When BeTe [F-43m] (in tension along [110], other stresses relaxed) is calculated with HSE06 on r2SCAN geometries (remark: on a coarse k-mesh that may miss the band edges), the band gap at the r2SCAN maximum stress is 1.57 eV.